Calculated properties

crystal, theory, remark, reaction energy at infinite separation of the adsorbed species [eV]
the reaction CHCHCHCCHCH* → CHCHCCH* + C2H2* on Ru(10-11), optB88-vdW//rev-vdW-DF2, not checked against measurements, -0.22
the reaction RuCl4* + Al* → RuCl3* + AlCl* on Al-terminated RuAl(100), optB88-vdW//rev-vdW-DF2, this method puts whole depositions too far uphill; a bond is so stretched that an adsorbate may be little more than its pieces, -0.17